* ZB GaAs, copper-on-gallium substitution paired with a gallium-on-arsenic antisite defect ($\mathrm{Cu_{Ga}}$–$\mathrm{Ga_{As}}$), minimum-energy configuration at every charge state: r2SCAN relaxation volume ΔV$_{rel}$ of the -1 charge state, Fermi energy at the valence band edge -2.7 Å3, V$_{rel}$ (q = -1, E$_{F}$ = CBM) -20.4 Å3, (dE_f/dε_∥)_min over orientations, (001) biaxial strain, tension positive, q = -1, E$_{F}$ = E$_{VBM}$ -11 meV/%, (dE_f/dε_∥)_max over orientations, (001) biaxial strain, tension positive, q = -1, E$_{F}$ = E$_{VBM}$ 26 meV/%, rate of change of the formation energy with uniaxial-stress tensile strain along [110], q = -1, Fermi energy at the valence band edge, lowest value over orientations -64 meV/%, maximum strain derivative of the defect formation energy over orientations, uniaxial tension along [110], charge state -1, Fermi level at the VBM 53 meV/%
* NbB$_{2}$ (P6/mmm), interstitial fluorine ($\mathrm{F_{i}}$), in equilibrium with HF and H$_{2}$ at 1 bar each, compound phases excluded: PBEsol on rescaled r²SCAN geometries (remark: not checked against measurements; the real crystal is probably full of vacancies, unlike this ideal one) log10 of the fluorine solubility (atoms per host atom) at 100 °C -90.1, log10 of the fluorine solubility (atoms per host atom) at 400 °C -52.1, log10 of the fluorine solubility (atoms per host atom) at 800 °C -34.4
* fluorinated α-Al$_{2}$O$_{3}$(0001) with 10.2 F/nm², ligand transfer F* + SiCl4 → Cl* + SiFCl3, which hands Cl to a top Al atom (originally bonded to 2 O and 2 F; already with 1 Cl in place of as many F), simulation cell with a 1.37 nm² cross-section parallel to the surface: r²SCAN+rVV10 (remark: not checked against measurements; the starting surface has a lower form) adsorption energy before reaction (negative if bound) -0.39 eV, energy of the adsorbed products relative to the separated reactants, before desorption 0.36 eV, overall reaction energy for the lowest-energy surface structure found, separated reactants to separated products 0.75 eV
* Zr substituting for Ti in amorphous Ti$_{35}$Al$_{15}$N$_{50}$, averaged over the different sites: PBEsol on r²SCAN geometries (remark: not checked against measurements; a learned potential made the glass; some hops don't start from their lowest state; only 2 sites gave a value; sites were chosen for an easy hop of the host's atom) impurity–vacancy binding energy with a neighboring V_Ti (positive values mean attraction) 0.24 eV, relative activation energy for vacancy hopping vs Ti (barrier difference less binding) -0.46 eV
* an O vacancy near the interface of amorphous HfO2 on amorphous SiO2, 1.3 Å into the amorphous HfO2 from interface 2, total charge 0, reaction: the O vacancy + H2 → 2 H on its cations: r2SCAN (remark: one path at one site in one model; not checked against measurements) relative energy of the initial state (zero: separated neutral site and H$_{2}$ gas molecule) 1.39 eV, transition-state energy relative to the isolated neutral site and gas-phase H$_{2}$ 1.49 eV, final-state energy, E$_{FS}$, with the bare neutral site and H$_{2}$ in the gas phase as the energy zero -0.81 eV
* bond scission in SiHI$_{2}$* yielding SiI$_{2}$* + H* on Si-terminated HfSi(210) (axes chosen so that b < c < a): RPBE//rev-vdW-DF2 (remark: not checked against measurements; an adsorbate has partly split) Δ$_{r}$E for separately adsorbed species 0.11 eV
* BP (F$\bar{4}$3m), B-site Mn in the core of the 30° B-core Shockley partial, Burgers vector 1/6⟨112⟩, line along ⟨110⟩, glide plane (111), core structure: glide set, with its core atoms paired along the line, one defect per 12.8 Å of line: r2SCAN (remark: this method missed its lab check in Si) binding energy to the dislocation (positive = attractive) at a Fermi level 0.15 eV above the VBM 2.13 eV, binding energy to the dislocation (positive = attractive) at a Fermi level 1.15 eV above the VBM 1.43 eV
* MoSi$_{2}$ (P6$_{2}$22), C40-type structure, tensile axis [0001], uniaxial stress state: r2SCAN (remark: treated as a metal, though r2SCAN gives it a small gap; past the first instability in r2SCAN) true tensile stress σ at ε = 30% 36.1 GPa, true tensile stress σ at ε = 32.5% 35.2 GPa
* pristine (10$\bar{1}$0) surface of wurtzite ZnO, ordered monolayer of the carboxylic acid C13H26O2 (R-COOH → RCOO* + H*, R = dodecyl, H* on a surface anion), grafting density 2.98 molecules/nm², 1 per simulation cell: rev-vdW-DF2 (remark: this kind of calculation missed its lab check) z$_{max}$(molecules) − z$_{max}$(uncoated surface), excluding H atoms 10.6 Å
* α-quartz SiO$_{2}$ (P3$_{2}$21), boron-on-silicon substitution paired with a zirconium-on-silicon substitution ($\mathrm{B_{Si}}$–$\mathrm{Zr_{Si}}$), charge 0, spin 1/2, about C1 symmetry, nucleus: Zr with 5 O at 1.91 to 2.84 Å, part of the defect, 2.06 Å from the atom with the most spin: DD-PBE0 on HSE06 geometries (remark: the isotropic part lacks core polarization) Zr-91 spin-dipolar hyperfine constant A$_{dip}$ (A∥ = A$_{iso}$ + 2A_dip) -5.19 MHz
* one Co adatom on strained Ir(111) (ε$_{xx}$ = ε$_{yy}$ = +3%): transition-state theory on PBEsol with r²SCAN+rVV10's prefactor (remark: not checked against measurements) site-to-site jump frequency per path along the easiest direction at 25 °C 200000 s⁻¹, site-to-site jump frequency per path along the easiest direction at 100 °C 5.5e+06 s⁻¹, site-to-site jump frequency per path along the easiest direction at 250 °C 2.4e+08 s⁻¹, site-to-site jump frequency per path along the easiest direction at 400 °C 2e+09 s⁻¹
* TaN (P$\bar{6}$2m), Zn impurity, rich limits from the elemental reference phases or the onset of spontaneous vacancy formation, neglecting secondary compound phases: RPBE on r²SCAN geometries (remark: not checked against measurements; may not be converged with the cell's size; this route is in doubt) activation energy for interstitial diffusion at equilibrium under Ta-rich conditions, referenced to the most stable site 7.25 eV, activation energy for interstitial diffusion at equilibrium under N-rich conditions, referenced to the most stable site 9.22 eV
* a-InGaZnO (In:Ga:Zn = 1:3:2), O atom (bonded to 1 In and 2 Ga; 2.78 Å from the defect) at an O vacancy (charge 0; the missing O was bonded to 2 In and 1 Ga; nearest metals In at 1.3 Å, In at 1.8 Å, Ga at 2.9 Å, Zn at 3.3 Å and Zn at 3.5 Å): HSE06 on r²SCAN geometries (remark: such values missed their lab check; a learned potential made the glass) oxygen-17 quadrupolar coupling C_Q 5.93 MHz
* amorphous InGaZnO$_{4}$ surface at a coverage of 6.9 OH per nm², Mo atom (in F4HMoO; bonded to 4 F and O, and to 2 O of the surface) of the adsorbed product of the step O-MoF5* + H2O → O-MoF4(OH)* + HF (earlier: MoF6 binds at O-H and loses F as HF), adsorption density 0.86 nm⁻²: HSE06 ΔSCF on r²SCAN+rVV10 geometries (remark: not checked against measurements; one small patch, and a learned potential made the glass; the surface is metastable, as it has a lower form; the product may have lower forms; less sure, as electrons probably drifted into a level that the hole pulls down; less sure for a transition metal in a compound) Mo 3d5/2 XPS peak shift in binding energy, referenced to Mo with 6 bonded F neighbours in MoF$_{6}$ vapour -4.82 eV
* the product complex of the gas-phase ligand exchange Mo((CH3)3CN)2(N(CH3)2)2 + BH3 → MoH((CH3)3CN)2(N(CH3)2) + BH2N(CH3)2, singlet: ωB97M-V//ωB97X-D3(BJ) (remark: not checked against measurements) H − H(separated reactants) at 298 K -224.8 kJ mol⁻¹
* hydroxylated monoclinic HfO2(-111), with 2.3 terminal OH and 2.3 bridging OH per nm², Ru atom (in a molecule with no bond to the surface; bonded to 10 C) of intact adsorbed Ru(EtCp)2, coverage 0.76 per nm²: PBEsol ΔSCF on r²SCAN+rVV10 geometries (remark: its lab check passed, but had no case like this; its calibration, in a metal, may not carry over; less sure for a transition metal in a compound) Ru 3d5/2 binding energy (referenced to the vacuum level of the adsorbate-free surface, calibrated to one measured line) 285.08 eV
* monoclinic ZrO$_{2}$, titanium-on-zirconium substitution paired with an oxygen self-interstitial ($\mathrm{Ti_{Zr}}$–$\mathrm{O_{i}}$), charge -1, spin 1/2, about C1 symmetry, nucleus: Zr with 7 O at 2.06 to 2.28 Å, 3.2 Å from the atom with the most spin: HSE06 (remark: this charge is never the stable one; the isotropic part lacks core polarization) Zr-91 spin-dipolar hyperfine constant A$_{dip}$ (A∥ = A$_{iso}$ + 2A_dip) 0.25 MHz
* Mg/V co-doped rocksalt AlN with 8.33% Mg and 4.17% V on the cation sites, 0 GPa, Al$_{42}$Mg$_{4}$V$_{2}$N$_{48}$ quasirandom supercell, single configuration: HSE06 on r²SCAN+rVV10 geometries (remark: this method missed its lab check) computed E$_{gap}$ (counting any defect levels) 1.51 eV
* 2H-AlN, zirconium-on-aluminum substitution paired with a zirconium-on-aluminum substitution ($\mathrm{Zr_{Al}}$–$\mathrm{Zr_{Al}}$), charge +1, spin 1/2, about Cs symmetry, nucleus: Al with 4 N at 1.86 to 1.91 Å, 3.11 Å from the atom with the most spin: HSE06 (remark: the isotropic part lacks core polarization) smallest-magnitude principal component of A(²⁷Al) 0.25 MHz, intermediate-magnitude principal value of the ²⁷Al hyperfine tensor -8.64 MHz, largest-magnitude principal value of the ²⁷Al hyperfine tensor -8.64 MHz
* the aqueous cleavage of the Zr-O bond of Zr(OSiH3)2(OH)-OSiH3 (a cluster model of a silicate of Zr) by H3PO4, 3 further explicit waters, etchant at 1 mol/L, a path on which the metal first binds the new group: PBE0-D3(BJ)/SMD//B3LYP-D4 (remark: this method missed its lab check; in ωB97M-V/SMD it lies below a neighboring minimum, so is no barrier from that side; includes the metal's uptake of water; the metal may hold too few waters; forms with a further bridge, which can be much lower, were left out) relative Gibbs energy of TS2 (hydrogen transfer, 25 °C, separated reactants as zero) -42.1 kJ mol⁻¹
* WSe$_{2}$ (monolayer), one impact of a neutral 25 eV Xe atom, incidence angle 0°, b = 0.51 Å from the topmost Se and b = 1.48 Å from W 1.7 Å below the top, T$_{slab}$ = 0 K, depth below the uppermost host atom, negative above: r²SCAN molecular dynamics (remark: one trajectory, not a mean) distance from the projectile to the nearest atom at 1.3 fs 4.25 Å, distance from the projectile to the nearest atom at 11.6 fs 3.64 Å, distance from the projectile to the nearest atom at 22.3 fs 3.00 Å, distance from the projectile to the nearest atom at 33.4 fs 2.40 Å, distance from the projectile to the nearest atom at 46.1 fs 2.00 Å, distance from the projectile to the nearest atom at 49.3 fs 2.00 Å
* antiparallel CdCl$_{2}$/GaSe heterobilayer with AbbA CbA stacking (CdCl$_{2}$ on top), stacking notation starts at the bottom, capitals mark anions, common in-plane lattice imposed on the layers: optB86b-vdW (remark: not checked against measurements) valence band maximum with respect to the top-surface vacuum level -5.881 eV, E$_{CBM}$ w.r.t. the vacuum above the top surface -4.250 eV
* a-InGaZnO (In:Ga:Zn = 1:4:1), In atom (bonded to 6 O at 2.09 to 2.33 Å), defect-free, melt-quenched sample 5: r²SCAN with semicore states (remark: such values missed their lab check, which had only other elements; a learned potential made the glass; the sign means little, as η is near 1) quadrupole coupling constant C_Q of ¹¹⁵In -177 MHz
* reaction Rh(EtCp)(cod)* → Rh(cyclo[CH2CH2CHCHCH2CHCHCH])(EtCp)* + H* on Rh(111) precovered with 7.6 O per nm², 1.57 nm² cell, cod: 1,5-cyclooctadiene: rev-vdW-DF2 (remark: this method missed its lab check on clean surfaces' barriers; the layer has a lower arrangement that the search missed; the layer rearranges into a higher form than its reference, and a lower one may exist; the search may have missed a lower arrangement of the layer; any barrier to entering the layer is left out) E$_{TS}$ − E(gas-phase reactant) -0.46 eV